Formula & Space group & Theory & Result \\
\hline
monoclinic CrLaBa$_2$O$_6$ & C2/m, no. 12 & r2SCAN+U & Ba-site V$_{zz}$ -3.38 ×10²¹ V/m²; EFG asymmetry (Ba) 0.97; Ba quadrupolar coupling constant C$_Q$ (absolute value) 19.3 MHz; highest NQR transition frequency for Ba 11.1 MHz; La-site V$_{zz}$ 4.40 ×10²¹ V/m²; EFG asymmetry (La) 0.58 \\
rhombohedral Sr$_4$Se$_3$ & R$\bar{3}$m, no. 166 & r2SCAN+rVV10 & Bader volume averaged over Sr sites 24.1 Å^3; Bader volume averaged over Se sites 41.8 Å^3 \\
monoclinic ZrCu$_2$TlF$_8$ & C2/m, no. 12 & r2SCAN & net magnetization 0.08 μ_B/atom \\
orthorhombic InBi$_3$Se$_6$ & Cmc2$_1$, no. 36 & r2SCAN+rVV10 & Bader volume averaged over Bi sites 24.1 Å^3; Bader volume averaged over In sites 21.4 Å^3; Bader volume averaged over Se sites 31.9 Å^3 \\
hexagonal RhNiCo$_6$ & P$\bar{6}$m2, no. 187 & r2SCAN & bulk modulus B 228 GPa \\
cubic AlRuFeHf & F$\bar{4}$3m, no. 216 & r2SCAN & formation energy from the elements -0.48 eV/atom \\
trigonal Cr$_2$PrCsO$_8$ & P$\bar{3}$m1, no. 164 & r2SCAN & m$_h$* (ab plane) 3.7 m₀; hole effective mass along the c axis 24 m₀ \\
monoclinic CuAgRbCl$_5$ & C2/c, no. 15 & r2SCAN+U+rVV10 & d$_{NN}$(Cu–Cl) 2.22 Å; d$_{NN}$(Ag–Cl) 2.44 Å; d$_{NN}$(Rb–Cl) 3.24 Å \\